First-principles data

partially Cl-exchanged GaN(10-10) (1.0 OH per nm² replaced by Cl), originally with one OH on each top Ga and one H on each top N, 0.99 nm² slab cell by r²SCAN+rVV10 (remark: from a provisional projection) -> arithmetic mean of the Cl-Ga ICOHP over added Cl atoms bonded to 1 Ga -6.58 eV, mean BO(Cl–Ga) by ICOBI, added Cl bonded to 1 Ga 0.81
outward diffusion of B at the Si-terminated C49-TiSi2(021) surface, axes a < c < b, 1.2 B atoms/nm², from its most stable site 2.37 to 4.73 Å deep to that up to 2.37 Å deep by r²SCAN+rVV10 + harmonic transition-state theory on rescaled rev-vdW-DF2 geometries and vibrations (remark: not checked against measurements; the real surface would probably be partly covered by its own adatoms; a host atom moved far off its site; the saddle leads to a state with a displaced host atom) -> decadic logarithm of the 200 °C rate coefficient in s⁻¹ -1.2, decadic logarithm of the 300 °C rate coefficient in s⁻¹ 1.3, decadic logarithm of the 400 °C rate coefficient in s⁻¹ 3.0
2×1-reconstructed Ge(001), otherwise H-terminated, reaction SiH2Cl* + H* → SiH2* + HCl(g) (elimination from an adsorbed fragment; the group's Cl leaves with the other site's H) at the two atoms of one dimer (Ge-SiH2Cl and Ge-H), in-plane supercell area 2.56 nm² by rev-vdW-DF2//r²SCAN+rVV10 (remark: not checked against measurements; a lower path may exist; the path's product lies well above the lowest) -> reverse barrier from the adsorbed products 0.23 eV
the reaction Ru(cyclo[C(CH2CH2)CHCHCHCH])(dmpd)* → Ru(dmpd)* + cyclo[C(CH2CH2)CHCHCHCH]* on Ru(10-11), dmpd: 2,4-dimethylpentadienyl by harmonic transition-state theory on rev-vdW-DF2 (remark: this method missed its lab check on barriers; an adsorbate's ring lies on the surface, and has nearly left its metal) -> log₁₀ of the forward rate constant k_f (s⁻¹) at 200 °C 10.0, log₁₀ of the forward rate constant k_f (s⁻¹) at 300 °C 10.5, log₁₀ of the forward rate constant k_f (s⁻¹) at 400 °C 10.9
amorphous GaF3, ligand transfer F* + SiCl4 → Cl* + SiFCl3, which hands Cl to a top Ga atom (originally bonded to 5 F), 1.39 nm² cell by HSE06-D3(BJ)//r²SCAN+rVV10 (remark: r2SCAN+rVV10 missed its lab check on barriers; one site of one small amorphous model) -> activation energy from the adsorbed state 0.53 eV, relative energy of the transition state, with the separated reactants as zero -0.05 eV, reverse barrier from the adsorbed products 1.31 eV, highest overall barrier between any state and a later state, with the desorption step counted 0.53 eV
BN (F-43m), Cu on the B site, charge +1, spin 3/2, about Td symmetry, nucleus: Cu with 4 N at 1.80 Å, part of the defect and with the most spin by r²SCAN on HSE06 geometries -> spin density integrated over the atom's Voronoi cell 0.835 electrons
cubic BN (F-43m) with a 6.25% Cd fraction on the B sublattice (5.3×10²¹ cm⁻³), periodic neutral impurities, r2SCAN lattice of the undoped host, spin-orbit coupling neglected by HSE06 on r²SCAN geometries (remark: not checked against measurements; its carriers are neither clearly free nor bound; the valence band edge is ill-defined) -> calculated mean energy of the second-lowest minority-spin in-gap impurity band relative to the VBM 0.84 eV, calculated bottom of the second-lowest minority-spin impurity band in the gap above the valence band edge 0.65 eV, calculated upper edge of the second-lowest minority-spin in-gap impurity band relative to the VBM 1.21 eV, filling of the second-lowest minority-spin impurity band in the gap 52 %, localization on Cd of the next-to-lowest minority-spin impurity band in the gap 21 %, weight of the second-lowest minority-spin in-gap impurity band on the atoms neighboring Cd 44 %
cubic GaAs (gallium arsenide) (F-43m, #216), substitutional Mn on the Ga site at the Ga-core vacancy-type Frank partial, (111) stacking fault bounded by a 1/3⟨111⟩ partial running along ⟨110⟩, minimum-energy core found, linear defect density 1 per 16.0 Å by r2SCAN meta-GGA -> nearest-neighbour distance of Mn in the bulk, charge state -1 2.49 Å, Lowdin charge of Mn, bulk defect in charge state -1 1.06 e, Hirshfeld magnetic moment of Mn in the bulk in charge state -1 4.35 Bohr magnetons
amorphous In-Zn oxide (In:Zn = 1:3), O atom (neighbours In at 2.16 Å (which has 5 O), In at 2.21 Å (5 O), In at 2.32 Å (5 O), Zn at 2.48 Å (5 O); 1.65 Å from the defect) at an O vacancy (charge +2; the missing O was bonded to 3 In and 1 Zn; nearest metals In at 2.0 Å, Zn at 2.3 Å, In at 2.4 Å, In at 2.7 Å and In at 3.5 Å) by r2SCAN meta-GGA (remark: such values missed their lab check; a learned potential made the glass; includes a lasting rearrangement of the glass) -> C_Q (e²qQ/h) of ¹⁷O -2.32 MHz, EFG asymmetry parameter η 0.22
aqueous cleavage of the Si-H bond of SiH2(NH2)-H (a cluster model of hydrogen-rich nitride or polysilazane) by HF, plus 3 explicit H2O, etchant conc. 1 M, proceeding associatively on a path other than the lowest found by ωB97M-V/C-PCM//B3LYP-D4 (remark: this method missed its lab check) -> Gibbs free energy barrier at 25 °C (largest rise from the reactants or any preceding minimum) 116.1 kJ mol⁻¹
monoclinic hafnium oxide (P2₁/c, #14), V_{O}-Si_{Hf} complex, 3-fold Hf-coordinated O site, mean distance 2.08 Å, total magnetic moment 1 μB for q = +1 and 0 μB for q = 0, metastable configuration for q = 0 by HSE06 hybrid DFT (remark: one charge is never the lowest (negative U); such values missed their lab check) -> Franck–Condon relaxation energy in charge state +1 after a vertical transition from charge state 0 1.76 eV, electron–phonon coupling strength (Huang–Rhys factor) in charge state +1, from the geometry of charge state 0 51, effective vibrational energy ħΩ of the charge +1 state along the +1/0 configuration coordinate 31 meV, Franck–Condon relaxation energy in charge state 0 after a vertical transition from charge state +1 1.14 eV, electron–phonon coupling strength (Huang–Rhys factor) in charge state 0, from the geometry of charge state +1 34, effective vibrational energy ħΩ of the charge 0 state along the +1/0 configuration coordinate 28 meV
clean (110) facet of RuO₂, ordered monolayer of the alcohol C8H18O (R-OH → RO* + H*, R = octyl, H* on a surface anion) by rev-vdW-DF2 (remark: this kind of calculation missed its lab check; r2SCAN+rVV10's magnetism here may be an artefact; at one density or more, protons moved, so the layer isn't quite the equation's product; at one density or more, without spin, though the layer may be magnetic) -> grafting density giving the lowest per-molecule energy (of 2.55, 3.4 and 5.1) 2.55 molecules/nm²
4H-silicon carbide, V_{C}-Sc_{Si} complex, 4H polytype, charge -2, spin 1/2, on the hexagonal site of C and the quasi-cubic site of Si, about Cs symmetry, nucleus: C with 4 Si at 1.88 to 1.95 Å, 3.4 Å from the atom with the most spin, mean of 2 alike by DD-PBE0 on HSE06 geometries -> A_iso(¹³C) 56.5 MHz, dipolar ¹³C hyperfine coupling constant T (A∥ = a_iso + 2T) 5.87 MHz, spin density integrated over the atom's Voronoi cell 0.071 electrons
reaction Rh(CH2CHCHCH2)(Cp)* → Rh(CH2CHCHCH2)* + (Cp)* on Rh(111) precovered with 1.9 (Cp) per nm², slab cell with a surface area of 1.57 nm² by r²SCAN+rVV10//rev-vdW-DF2 (remark: the same calculation in rev-vdW-DF2 missed its lab check on clean surfaces' barriers; no saddle, as the path falls straight to the products; the slab's lower magnetic state isn't used; the top lies below the separated reactants or products) -> barrier along the proposed path, relative to the gas-phase reactant -2.15 eV
amorphous ternary oxide containing indium and gallium in a mole ratio of 2 to 1, Ga atom (bonded to 5 O; 3.87 Å from the defect) at two interstitial H from a split H2 (charge 0; as one H on metal and a hydroxyl; the metals nearest to either H are In at 1.7 Å, Ga at 2.5 Å, In at 2.7 Å, In at 2.8 Å and In at 3.0 Å) by HSE06 on r²SCAN geometries (remark: such values missed their lab check; a learned potential made the glass) -> ⁷¹Ga quadrupole coupling constant (C_Q) 8.0 MHz
amorphous In-Ga-Zn oxide (In:Ga:Zn = 2:1:1), metal with a share of the trapped electrons at an O vacancy (charge 0) by LAK ΔSCF on r²SCAN geometries (remark: not checked against measurements; a learned potential made the glass; some sites may ionize in a larger cell; some sites include a lasting rearrangement of the glass) -> In 3d XPS binding-energy shift from the element's average in the defect-free film (mean over 35 In-occupied sites) -0.30 eV, In 3d binding energy minus its mean value in the defect-free film (minimum over 35 In sites) -0.93 eV, highest In 3d core-level shift among 35 In sites, relative to the mean In 3d binding energy of the defect-free film 0.16 eV, 1-standard-deviation spread of the In 3d XPS chemical shift over the 35 sites at which that atom is indium 0.27 eV, avg. ΔBE(In 3d) (20 sites bonded to 4 O, vs. mean In BE of the defect-free film) -0.24 eV
the gas-phase reaction MgCp(SiMe3) → MgCp + SiMe3 by a collision-limit estimate on CCSD(T)//PBE0-D3(BJ) (remark: not checked against measurements) -> log10 of the upper limit to the high-pressure-limit rate constant (s⁻¹) at 400 °C -1.1
oxygen dangling bond (two hafnium neighbors) with added hydrogen close to the interface of amorphous HfO₂ on single-layer MoS₂, 1.2 Å from interface 2 on the amorphous HfO₂ side by HSE06+D3(BJ) (remark: one site in one model; a lower structure may be missing; not checked against measurements) -> E_pass with H₂ molecules, E_F at midgap of monolayer MoS₂, negative means exothermic -2.03 eV
bare siloxane-terminated α-quartz SiO₂(0001), reaction ZrCl4 → ZrCl3* + Cl* (dissociative adsorption), A_cell = 1.44 nm² by r²SCAN+rVV10 (remark: so low a frequency is only rough) -> lower bound on the imaginary frequency of the transition state 62 cm⁻¹
AlH(CH₃) adsorbed on Al-terminated RuAl(100) carrying 2.5 preadsorbed C2H5C5H4 per nm², slab cell with a surface area of 1.61 nm² by optB88-vdW//rev-vdW-DF2 (remark: the same calculation in rev-vdW-DF2 missed its lab check on clean surfaces; the layer rearranges into a higher form than its reference, and a lower one may exist; the search may have missed a lower arrangement of the layer) -> ΔE_form with Al(s) and CH₄(g) as reference states 0.23 eV
the reaction CH2NH2* → CH2NH* + H* on Si/Ti-terminated Ti5Si3(0001) by rev-vdW-DF2 (remark: the program warned about an electronic state) -> r(N···H) of the scissile bond in the transition structure 1.50 Å, magnitude of the imaginary frequency at the transition state in the rigid-slab approximation 1124 cm⁻¹, total net Bader charge of the adsorbed species in the TS geometry -1.03 e, ΔZPE‡ (forward) -0.23 eV
bare bixbyite In2O3(111), Mo atom (bonded to 6 F, and to O of the surface) of intact adsorbed MoF6, coverage 0.56 per nm² by HSE06 ΔSCF on r²SCAN+rVV10 geometries (remark: not checked against measurements; partly dissociated, with a bond stretched by over 18%; at best metastable, as a reacted form is lower; a bond of the surface opens; less sure, as electrons probably drifted into a level that the hole pulls down; less sure for a transition metal in a compound) -> XPS chemical shift of Mo 3d5/2 vs. Mo bonded to 6 F in MoF₆(g) -4.61 eV
clean Si(001)-2×1, band of the Si-H stretch of SiH2 bonded to Cl and Ge (2 modes per cell) at the reacting site after the step SiH3Cl(g) → SiH2Cl* + H* (at the two atoms of one dimer (bare Si and bare Ge)), 2.4 nm² cell by r²SCAN+rVV10 (remark: the product may have lower forms) -> harmonic vibrational frequency of the band's lowest mode 2197 cm⁻¹, harmonic wavenumber of the highest mode in the band 2231 cm⁻¹
β-Si₃N₄(0001) slab capped with 6.0 NH₂/nm² and 6.0 NH/nm², etch step (*N)ZrF3 + HF(g) → *NH + ZrF4(g) (HF breaking the last Zr-N back bond; once the site has reacted with 2 HF; Zr in place of the reacting Si atom; the site also has a dative bond to *NH2), A_cell = 1.50 nm² by transition-state theory on r²SCAN+rVV10 (remark: this method missed its lab check on barriers; the products lie above the transition state) -> log10 of the rate constant in s⁻¹ for passage from the adsorbed state through the TS at 25 °C -4.9, log10 of the rate constant in s⁻¹ for passage from the adsorbed state through the TS at 250 °C 2.6, log10 of the rate constant in s⁻¹ for passage from the adsorbed state through the TS at 600 °C 6.6